KMnTe2(100) surface (I-4m2) (t_film = 8.5 Å) was studied in vdW-DF-C09, where its workfunction equals 4.1 eV.

Bi_Te (site 3 of 3) in a sheet of Sb4STe5 (1 of 10 replaced) was studied in r2SCAN (remark: doubtful: this method may have relaxed the cell to another structure than the given one), where its workfunction equals 5.0 eV.

Within r²SCAN+SOC, Ca3Y(100) surface (P4/nmm) (t_film = 9.4 Å) is found to have a workfunction of 2.8 eV.

A slab cut parallel to the (110) plane of MnFe2PdNi2 (thickness ≈ 7 Å, indices referred to the ordered cell, Co substituted for the outermost Mn) was studied in HSEsol, where its workfunction equals 4.4 eV.

Within HSE06, a slab cut parallel to the (0001) plane of Cu2Sn3 (roughly 8 angstroms thick) (remark: doubtful: this k-mesh is coarse for a metal) is found to have a workfunction of 4.0 eV.

Within HSE06, AgCu5(010) surface (Amm2) (t_film = 3.9 Å) is found to have a workfunction of 4.3 eV.

Within optB88-vdW, a (11-20) film of W2C (about 10 Å thick) is found to have a workfunction of 4.1 eV.

Within PBEsol, HfNb2Mo8(001) surface (C2/m) (t_film = 6.9 Å) is found to have a workfunction of 3.9 eV.

The (100) surface of BaPd2SnSb (P4/nmm) (9.3 Å film) was studied in HSE06, where its workfunction equals 3.9 eV.

A slab cut parallel to the (10-10) plane of Zr6VGa2 (thickness ≈ 13 Å, indices referred to the ordered cell, In substituted for the outermost Ga) was studied in HISS, where its workfunction equals 3.9 eV.

A slab cut parallel to the (010) plane of Ti2Nb2In (thickness ≈ 11 Å, indices referred to the ordered cell, Ga substituted for the outermost In) was studied in r2SCAN (remark: doubtful: the cells may be in different spin or electronic states, so their differences needn't come from the stated change), where its workfunction equals 4.1 eV.

Within r2SCAN, the (010) surface of MnCo3Ga2 (Cmmm) (5.9 Å film) (remark: doubtful) is found to have a workfunction of 4.8 eV.

Ir3Si(101) surface (I4/mcm) (t_film = 6.6 Å) was studied in r²SCAN+SOC, where its workfunction equals 5.1 eV.

Ca4Mg(100) surface (I4/m) (t_film = 9.6 Å) was studied in PBEsol, where its workfunction equals 2.7 eV.

MgGaAs(001) surface (C2) (t_film = 7.5 Å) was studied in r²SCAN+D3(BJ)-ATM, where its workfunction equals 3.2 eV.

RhAuCu2(110) surface (P4/mmm) (t_film = 3.9 Å) was studied in LDA (remark: doubtful), where its workfunction equals 5.4 eV.